DFT results

hydrogen-passivated Si0.5Ge0.5(100)-2×1 surface with a single H bonded to every dimer atom, etch step (*Ge)(*Si)GeH2 → the surface without it + GeH2(g) (GeH2 leaving; once the site has reacted with 1 H2), at the Ge that starts bonded to H at 1.53, H at 1.54, Si at 2.39 and Ge at 2.43 Å, whose 2.39 Å bond breaks, whose 2.43 Å bond breaks, 1.22 nm² cell
functional: RPBE//r2SCAN+rVV10
remark: r2SCAN+rVV10 missed its lab check on desorption; one random arrangement of the alloy
reaction energy (to the separated products): 2.94 eV

(-111)-oriented monoclinic HfO2 after surface hydroxylation (2.3 × 10¹⁴ terminal and 2.3 × 10¹⁴ bridging OH groups/cm²), C atom (in C11H19O2; bonded to O and 2 C; one of 2 alike) of reacted 2,2,6,6-tetramethyl-3,5-heptanedione (enol) (split into C11H19O2 (on Hf) and H (on O)), adsorbed at an areal density of 0.57/nm²
functional: PBEsol ΔSCF on r2SCAN+rVV10 geometries
remark: its lab check passed, but had no case like this; other products may be lower
core-level C 1s binding energy (from the vacuum level of the adsorbate-free surface, calibrated to one measured line): 291.86 eV